PBE+D3(BJ)+SOC predicts that a nanosheet of CuI (space group P3m1, #156) (3-layer stack) has a harmonic average of the effective mass of holes over crystal directions of 0.400 m_e.